| crystal | space group | system | theory | remark | result |
|---|---|---|---|---|---|
| Si | Fd3̄m, cubic | platinum replacing silicon at the Frank partial dislocation bordering an inserted extra plane, Burgers vector 1/3⟨111⟩, line along ⟨110⟩, fault plane (111), core structure: 5/7 ring, with every atom fourfold, one defect per 15.4 Å of line | DFT-r2SCAN | - | nearest-neighbor distance of Pt at the dislocation core, charge state 0 2.38 Å; Loewdin partial charge of the platinum atom at the dislocation core, for overall defect charge 0 0.47 e; distance of the lowest-energy site from the dislocation core centre, charge state 0 0.5 Å; Voronoi excess volume, before segregation, of its most favourable core site at charge 0 -2.9 % |
| amorphous In-Ga-Zn-O (In:Ga:Zn = 5:1:6) | - | In atom (neighbours O at 2.09, 2.10, 2.12, 2.15 and 2.28 Å; nearest metal Zn at 3.01 Å; 4.16 Å from the defect) at interstitial H (charge 0; as H on metal; nearest metals Zn at 1.8 Å, Zn at 1.9 Å, In at 2.1 Å, Zn at 2.1 Å and In at 3.2 Å) | LAK on r2SCAN geometries | a learned potential made the glass; the structure isn't a minimum in HSE06; this form is never the stable one in HSE06 | Ns↑ − Ns↓ in the atom's PAW sphere -0.002 electrons; on-site p spin magnetisation within the PAW radius 0.002 electrons; net spin of d character in the atom's projector augmented-wave sphere 0.003 electrons |
| Si(001)/SiO₂/HfO₂ stack | - | added Cl atom (bonded to 1 Si at 2.08 Å; 0.4 Å into the amorphous SiO2 from the Si/SiO2 interface at the channel's upper face) at a Si dangling bond (backed by two Si and one O) with added Cl (charge 0; 0.2 Å into the Si from the Si/SiO2 interface at the channel's upper face) in a stack | PBEsol ΔSCF on HSE06 geometries | atoms' shifts narrowly missed their lab check; one small model of the interface | Cl 2p3/2 binding energy relative to the Si valence band maximum, calibrated to one experimental peak 198.87 eV |
| InGaZnO₄ in the amorphous phase | - | In atom (bonded to 6 O; 3.88 Å from the defect) at an O vacancy holding one H (charge +1; as H on metal; the missing O was bonded to 2 Ga and 1 Zn; nearest metals Ga at 1.8 Å, Zn at 1.8 Å, Ga at 2.9 Å, Zn at 3.8 Å and Ga at 3.9 Å) | LAK on r2SCAN geometries | such values missed their lab check, which had only other elements; a learned potential made the glass | quadrupole coupling constant C_Q of ¹¹⁵In -226 MHz |
| cyclo[C(CHCH)CHCHCHCHCH]* + O* → cyclo[C(CCH)CHCHCHCHCH]* + OH* on Mo(110) | - | - | harmonic transition-state theory on optB88-vdW//rev-vdW-DF2 | the same calculation in rev-vdW-DF2 missed its lab check on barriers | log₁₀(k1/s⁻¹), forward step, per site with θ = 1 for each adsorbed reactant, T = 200 °C -6.2; log₁₀(k1/s⁻¹), forward step, per site with θ = 1 for each adsorbed reactant, T = 300 °C -2.8; log₁₀(k1/s⁻¹), forward step, per site with θ = 1 for each adsorbed reactant, T = 400 °C -0.3; log10(k_rev/s⁻¹) at 300 °C, per site at unit coverages 1.7 |
| hafnon (HfSiO₄) | - | In_Hf, Δμi = 0 for all elements, relative to the elemental phases | DFT-HSE06 | a lower state may be missing; a hybrid suits this metal reservoir poorly; not checked against measurements | energy of defect formation with the Fermi level at the gap centre 6.41 eV; equilibrium charge state for a mid-gap Fermi level -1 e; defect formation energy ΔHD,q (q = +1, EF = EV) 8.98 eV; defect formation energy ΔHD,q (q = -1, EF = EV) 10.02 eV |
| freestanding (001)-oriented HfO₂ thin film 4 cation layers thick, cut from the ferroelectric orthorhombic Pca2_1 phase | - | after in-plane cell relaxation, using pre-relaxation areas, no surface passivation, c as polar axis, P+ and P− faces as cut | one-shot HSE06 on r2SCAN+rVV10 orbitals and geometries | not checked against measurements | energy of the parent bulk crystal relative to the bulk monoclinic (P21/c) phase 71.9 meV per cation |
| amorphous In-Ga-Zn oxide (In:Ga:Zn = 1:1:2) | - | Zn atom (neighbours O at 1.87, 1.91 and 1.99 Å; H at 1.74 Å; nearest metal Ga at 2.98 Å; 1.74 Å from the defect) at an O vacancy holding two H (charge +2; as one H on metal and a hydroxyl; the missing O was bonded to 2 In and 2 Zn; nearest metals Zn at 1.8 Å, In at 2.1 Å, In at 2.4 Å, Zn at 3.0 Å and Ga at 3.4 Å) | HSE06 ΔSCF on r2SCAN geometries | not checked against measurements; a learned potential made the glass; without the cell's charged background, about 0.2 eV higher per unit of positive charge | Zn 2p core-level binding energy shift relative to the Zn average in the defect-free film 0.02 eV |
| pristine RuAl(110) | - | surface Ru atom (bonded to 6 Al and 4 Ru, and to Ti of the adsorbate; 0.1 Å below the adsorbate-free surface's top heavy atom) beside intact adsorbed TiF4, at a coverage of 1.00/nm² | r2SCAN on r2SCAN+rVV10 geometries | - | ground-state QTAIM charge of Ru -1.89 e; net Bader charge of the core-ionized ruthenium atom, core-hole charge included -1.79 e |
| InTaSe₂ | P6̄m2, hexagonal | relaxed using the r2SCAN functional | PBEsol + Boltzmann transport with a constant relaxation time | the same calculation in r2SCAN missed its lab check on Hall coefficients for a constant mean free path; the lattice has imaginary phonons at 295 K in one or more functionals; a component's sign depends on the scattering that is assumed | normal Hall coefficient at 295 K (low field along a, negative for n-type conduction) 3.59 ×10⁻¹⁰ m³/C; initial slope dρ_H/dB of the ordinary Hall resistivity at 295 K for B ∥ c (negative if electron-like) -4.43 ×10⁻¹⁰ m³/C; direction-averaged ordinary low-field Hall coefficient RH at 295 K (negative for electrons) 0.915 ×10⁻¹⁰ m³/C |
| hydrogenated amorphous SiCN with 39 atomic percent hydrogen (simulated as Si₃₆N₂₂C₂₈H₅₄) | - | reaction Si-CH3 + H2 → Si-H + CH4 of one molecule with one Si-CH3 bond, one site picked for a low-lying TS, d(Si–C) = 1.86 Å, attacked Si bound to 3 N + 1 C, leaving C to 3 H + 1 Si, ∠Si–C–X = 109°, 112°, 113° | rev-vdW-DF2 on r2SCAN+rVV10 geometries | the same calculation in r2SCAN+rVV10 missed its lab check on reaction energies; the glass is a bond-switching model | net reaction energy (zero at infinitely separated molecule and glass, byproduct evolved as free gas, exothermic negative) -0.06 eV |
| gaseous Ru(dmae)2 | - | name: bis(2-dimethylaminoethoxo)ruthenium | B2GP-PLYP-D3(BJ)//ωB97X-D3(BJ) | not checked against measurements | anion VDE 0.40 eV |